Within DFT (PBE), a gallium atom occupying a germanium lattice site (Ga$_{\mathrm{Ge}}$) in TiGeSi in F222 (site fraction 1/12) is found to have a substitution energy E$_{sub}$ of 0.1 eV. Cl substituting for Se in Te5Se in C2 (1 in 6) was studied in rev-vdW-DF2 (remark: doubtful: it includes the strain energy of another functional's geometry), where its substitution energy E$_{sub}$ equals -0.4 eV. A germanium atom occupying a silicon lattice site (Ge$_{\mathrm{Si}}$) in willemite-II silicon nitride (site fraction 1/12) was studied in DFT (PBEsol), where its substitution energy E$_{sub}$ equals 2.4 eV. An arsenic atom occupying a nitrogen lattice site (As$_{\mathrm{N}}$) (site 2 of 4) in Ga$_{5}$AlN$_{6}$ in R3 (site fraction 1/24) was studied in DFT-LDA (remark: doubtful: it includes the strain energy of another functional's geometry), where its substitution energy E$_{sub}$ equals 3.7 eV.